1. ClF₃ adsorbed on fluorinated β-Ga₂O₃(010) with 2.9 terminal and 8.7 bridging F per nm², non-dissociative adsorption, θ = 0.73 nm⁻²: ωB97M-V//r²SCAN+rVV10 (remark: not checked against measurements; the surface is metastable, as it has a lower form) adsorbate binding energy E_b (more negative = stronger binding) -1.29 eV